DFT results

At the r²SCAN+rVV10 level, the etch step (*Ge)(*GeH)2GeI + HI(g) → (*GeH)2GeI2 + *GeH (HI breaking the Ge-Ge back bond) on Ge(110), with one H on each top Ge atom (1.36 nm² cell) (remark: other bonds change too) shows a change in the cell's outward dipole (with the products adsorbed, from the surface before the step) of -0.17 e Å.
According to r²SCAN+rVV10, the reaction O-H* + Si(OMe)4 + H2O → O-Si(OMe)3* + MeOH + H2O (first ligand exchange) on OH-terminated α-cristobalite SiO2(101) with 4.9 OH nm⁻² as single silanols (simulation box cross-sectional area: 1.63 nm2) (remark: the saddle covers only part of the step) has a change in the cell's outward dipole (at the transition state, from the surface before the step) of 0.73 e Å.